First-principles data

## Ta3NiS6 [P6322], neutral Ni-on-Ta antisite (site 2 of 2), 40-atom cell, from the pure elements
HSE06 results
remark: doubtful: it includes the strain energy of another functional's geometry
formation energy: 3.88 eV

## CdZn7Se2Te6 [Pmm2], neutral Se vacancy (site 2 of 2), 32-atom cell, from the pure elements
SG4 results
remark: doubtful: it includes the strain energy of another functional's geometry
formation energy: 3.19 eV

## Zn6S2Se3Te [P-4m2], neutral zinc vacancy defect (site 3 of 3), relative to the pure elements, supercell of 24 atoms
r²SCAN results
formation energy: 3.90 eV

## SrZn4Si3 [P4/mmm], neutral Si-on-Zn antisite, 32-atom cell, from the pure elements
PBEsol results
formation energy: 0.74 eV